At the DFT-r2SCAN level, vanadium (V, which isn't a vacancy) on Si's site next to interstitial H in 4H-SiC (P63mc) (on the quasi-cubic site of Si, net spin 1 μB at charge +1 and 2 μB at charge 0) (remark: this method missed its lab check) shows a (+1/0) donor level above the valence band of 1.05 eV and a (+1/0) donor level below the conduction band of 1.55 eV.
At the G0W0 from r²SCAN + r²SCAN relaxation energies level, a Rh_Hf center in ordered Hf0.5Zr0.5O2 (P2_1) (alloy with ordered site occupancies) (remark: less sure for a partly filled d or f shell; an unsure finite-size correction; the host's gap may be too narrow; not converged with the cell's size; not checked against measurements) shows a (−3/−5) transition level above the valence band of 4.93 eV.
At the HISS level, a Sr_Hf center in HfO2 (Pca2_1) (net spin moment: 0 μB for charge 0, 1 μB for charge -1) (remark: one charge is never the lowest (negative U); this method missed its lab check) shows a (0/−1) acceptor level above the valence band of 1.86 eV and a (0/−1) acceptor level below the conduction band of 5.11 eV.
According to DFT-HSE06, an Ag_i center in inverse spinel SnZn2O4 (P4_122) (remark: a lower state may be missing; less sure for a partly filled d or f shell; a charge may not be stable; the host's gap may be too narrow; this method missed its lab check) has a (+2/+1) double donor level above the valence band of 0.87 eV and a (+2/+1) double donor level below the conduction band of 2.44 eV.
According to DFT-HSE06, a Fe_Pb center in tetragonal TiPbO3 (P4mm) (remark: less sure for a partly filled d or f shell; the host's gap is unsure; this method missed its lab check) has a (+1/0) donor level above the valence band of 1.35 eV and a (+1/0) donor level below the conduction band of 1.76 eV.
At the DFT-HSE06 level, the B_Be-Li_Be associate in α-BeO (ground-state configuration in each charge state) (remark: not checked against measurements) shows a (+1/0) donor level above the valence band of 0.32 eV, a pressure coefficient of the energy separation from the VBM up to the (+1/0) level of -7 meV/GPa and a d[E_C − ε(+1/0)]/dP of 57 meV/GPa.
According to DFT-r2SCAN, a Se_O center in monoclinic Ga2O3 (on O bonded to 4 Ga at 2.01 Å on average, magnetization 1 μB per cell at charge +5 and 0 μB per cell at charge +4) (remark: it has rearranged away from the named sites; one charge is never the lowest (negative U); an unsure charge correction; one charge would lose its carrier to a band; this method missed its lab check) has a (+5/+4) transition level above the valence band of -0.21 eV and a (+5/+4) transition level below the conduction band of 3.23 eV.
At the DD-r²SCAN level, the S_Ge-F_i associate in Ge (net spin moment: 1 μB for charge 0, 0 μB for charge -1) (remark: one charge is never the lowest (negative U); it has rearranged away from the named sites) shows a (0/−1) acceptor level above the valence band of 0.60 eV and a (0/−1) acceptor level below the conduction band of 0.11 eV.